[r2SCAN] GaV4C2 (space group No. 194), (0001) facet: surface energy γ = 2.60 J/m2